When a surface Ru atom (bonded to 9 Ru, and to 2 C of the adsorbate; level with the adsorbate-free surface's top heavy atom) beside intact adsorbed HfCp2Me2 on adsorbate-free Ru(0001) (coverage = 0.99/nm2) is calculated with r²SCAN+rVV10 (remark: partly dissociated, with a bond stretched by over 18%), the shortest bond length Ru-Ru is 2.59 Å, the longest bond length Ru-Ru is 2.73 Å, the shortest bond length Ru-C (to the adsorbate) is 2.44 Å and the longest bond length Ru-C (to the adsorbate) is 2.50 Å.